Calculated properties

fragmentation of surface-bound CH2NH2 into surface-bound CH2 and NH2 on the silicon-terminated (10-11) face of MoSi2 in its hexagonal form; rev-vdW-DF2 (remark: not checked against measurements; the surface itself rearranges); reaction energy with each species adsorbed separately: -1.13 eV
the gas-phase dissociative electron attachment e⁻ + InHBr2 → InHBr⁻ + Br; PBE0-D3(BJ)//ωB97X-D3(BJ) (remark: not checked against measurements); thermochemical onset at 0 K: 1.20 eV
amorphous Al2O3 with 7.2×10¹⁴ OH/cm², reaction O-H* + MoOF4 → O-MoOF3* + HF at a full inhibitor layer of aniline (bound by aniline + OH* → C6H6N* + H2O; 4.5 per nm²), less one molecule per cell,, 1.11 nm² cell, gas at 10 Pa; transition-state theory on HSE06-D3(BJ)//r²SCAN+rVV10 (remark: not checked against measurements; a higher saddle may lie on the way; its electronic state is in doubt; one patch of a glass that a learned potential made; the slab has a lower form; with estimated vibrations); log10 of the rate constant from the adsorbed state in s⁻¹ at 400 °C: 1.0
clean (110) surface of RuAl, C atom (in C4H11NSi; bonded to 2 H, N and C; one of 2 alike) of reacted SiH3(NEt2) (split into C4H11NSi (on Al and Ru) and 2 × H (on Ru)), coverage 1.00 per nm²; PBEsol ΔSCF on r²SCAN+rVV10 geometries (remark: its lab check passed, but had no case like this; other products may be lower); carbon 1s electron binding energy below the Fermi level after calibration against a single experimental peak: 285.36 eV
OH(ads) layer on HfSi(210) (Si-term., b < c < a), 1.07 nm² cell; rev-vdW-DF2 (remark: the surface itself rearranges; at best metastable in rev-vdW-DF2); work function at an adsorbate density of 13.1 nm⁻²: 3.92 eV; Δq_Bader per adsorbate (mean, negative for electron gain) at 13.1 nm⁻²: -0.73 e; work function at an adsorbate density of 15.0 nm⁻²: 3.89 eV; Δq_Bader per adsorbate (mean, negative for electron gain) at 15.0 nm⁻²: -0.72 e
NaCl-type lutetium monosulfide, r2SCAN structure; r²SCAN + Boltzmann transport with a constant mean free path (remark: not checked against measurements); transverse orbital magnetoresistance Δρ/ρ at Bλ = 100 T nm (averaged over three axes): 0.56 %; transverse orbital magnetoresistance Δρ/ρ at Bλ = 1000 T nm (averaged over three axes): 10 %; ordinary (orbital) longitudinal magnetoresistance averaged over three axes at a field–mean-free-path product of 100 T nm: 0.26 %; ordinary (orbital) longitudinal magnetoresistance averaged over three axes at a field–mean-free-path product of 1000 T nm: 2.3 %
3C-silicon carbide, La_Si center, in the growth that favours it most, with chemical potentials relative to the elements of -1.03 eV for La and -0.58 eV for Si; r²SCAN with HSE06 band edges (remark: not converged with the cell's size; not checked against measurements); formation energy at the VBM for charge state 0: 6.72 eV; formation energy at the VBM for charge state -1: 8.24 eV; defect formation enthalpy with the Fermi energy at midgap: 6.72 eV
O2 dissociation (O2* → 2 O*) on Rh(111) with 1.9 preadsorbed Cp ligands per nm², 1.57 nm² cell; rev-vdW-DF2 (remark: this method missed its lab check on clean surfaces' barriers; the clean surface's value is doubtful; the clean surface's cell may differ in width); TS energy shift, covered minus clean surface, gas-referenced: -0.25 eV
bixbyite indium oxide (space group Ia-3), Bi_In center, in its lowest form at each charge; DFT-HSE06 (remark: the supercell may bias an open shell's anisotropy; not checked against measurements); thermodynamic transition level ε(+1/0) relative to the valence band maximum at a hydrostatic volumetric strain of -1.5%: 1.817 eV; thermodynamic transition level ε(+1/0) relative to the valence band maximum at a hydrostatic volumetric strain of +1.5%: 1.712 eV; (+1/0) transition level above the valence band maximum under -2% biaxial (001) in-plane strain, for the lowest-energy orientation: 1.786 eV; (+1/0) transition level above the valence band maximum under +2% biaxial (001) in-plane strain, for the lowest-energy orientation: 1.650 eV; defect level E(+1/0) − Ev in the most stable orientation, uniaxially stressed along [110] to -1% strain: 1.751 eV; defect level E(+1/0) − Ev in the most stable orientation, uniaxially stressed along [110] to +1% strain: 1.731 eV
aluminum nitride, B_Al–Si_Al complex, charge +1, atom: Si with 4 N at 1.72 to 1.79 Å, part of the defect; HSE06 ΔSCF on r²SCAN geometries (remark: such values missed their lab check; the frozen core may make Si's shifts 10 to 20% too large); Si 2p BE shift referenced to the silicon-on-aluminum defect with charge +1: -0.50 eV
cyclo[CH2CH2CH2CH2CH2CH] adsorbed on Mo/N-terminated β-Mo2N(001); rev-vdW-DF2; minimum adsorbate–surface C–Mo distance: 2.24 angstrom; minimum adsorbate–surface H–Mo distance: 2.13 angstrom; longest intra-adsorbate C-C bond length: 1.54 angstrom
second intermediate in the aqueous cleavage of the B-O bond of B(OH)2-OSi(OH)3 (a cluster model of borosilicate glass) by HF2⁻ with NH4⁺, 3 further explicit waters, etchant at 1 mol/L, its parts already together, associative path; at this point: adduct; ωB97M-V/SMD//B3LYP-D4; Wiberg bond order between the central B and the leaving O: 0.51; q_IAO(central B): 0.96 e; IAO partial charge of the leaving oxygen atom: -0.79 e; WBI(B–F, new bond): 0.73
reaction 7/3 IrAl(s) + IrCl(CO)3(g) → Al2O3(s) + 1/3 AlCl3(s) + 10/3 Ir(s) + 3 C(s); r²SCAN+rVV10//rev-vdW-DF2 (remark: this method missed its lab check, putting depositions too far uphill); electronic energy of reaction: -9.87 eV; Gibbs free energy of reaction at 200 °C and 1 bar partial pressure of each gas: -8.20 eV; Gibbs free energy of reaction at 300 °C and 1 bar partial pressure of each gas: -7.87 eV; Gibbs free energy of reaction at 400 °C and 1 bar partial pressure of each gas: -7.54 eV
InGaZnO4 (amorphous, low density, 5.53 g/cm³), H atom (neighbours Zn at 1.66 Å (which has 3 O), Ga at 1.67 Å (3 O); nearest O at 2.80 and 2.83 Å) at an O vacancy holding one H (charge +1; as H on metal; the missing O was bonded to 1 Ga and 2 Zn; nearest metals Ga at 1.7 Å, Zn at 2.0 Å, Ga at 3.0 Å, Zn at 3.1 Å and Ga at 3.7 Å); LAK on r²SCAN geometries (remark: such values missed their lab check, which had only other elements; a learned potential made the glass); ²H quadrupole coupling constant C_Q: 0.079 MHz; quadrupole asymmetry parameter η: 0.33
interstitial H near the interface of amorphous SiO2 on amorphous InGaZnO4 (model 2), 4.0 Å into the amorphous SiO2 from interface 2, bonded to 1 O at charge +1, bonded to 1 Si at charge -1; DFT-HSE06 (remark: one site in one model); net spin magnetic moment in charge state 0: 1 μB; IAO-based partial atomic charge on H at total charge 0: 0.01 e; highest Hirshfeld atomic spin density, on H, q = 0: 0.85 μB
dehydrated a-SiO2 (strained, exposed Si sites, 1.4 free OH nm⁻²), O atom (in C7H5CoO2; bonded to C; accepting an H bond from O) of reacted CoCp(CO)2 (inserted into a surface Si-O bond), coverage 0.69 per nm²; r²SCAN on r²SCAN+rVV10 geometries (remark: one small patch, and a learned potential made the glass; the surface is metastable, as it has a lower form; other products may be lower); O Bader charge (ground state): -1.16 e; Bader charge of O with the core hole (hole charge included): -0.69 e; Bader electrons gained by the adsorbate upon core-hole creation (overestimates the charge transfer): 0.27